Q: What does r2SCAN ΔSCF on r2SCAN+rVV10 geometries give for an N atom (in C6H14NSi; bonded to 2 C and Si; accepting an H bond from O) of the adsorbed product of the step O-H* + SiMe3(NC4H8) → O-SiMe2(NC4H8)* + CH4 on α-cristobalite SiO2(101) with 4.9 single silanols per nm² (coverage 0.61 per nm²) (remark: not checked against measurements; the product may have lower forms)?
A: The core-level N 1s binding-energy shift (relative to N bonded to 2 C and Si in gaseous SiMe3(NC4H8)) is 0.94 eV, the initial-state part of the N 1s shift (relative to N bonded to 2 C and Si in gaseous SiMe3(NC4H8)) is 1.64 eV and the final-state (screening) part of the N 1s shift (relative to N bonded to 2 C and Si in gaseous SiMe3(NC4H8)) is -0.70 eV.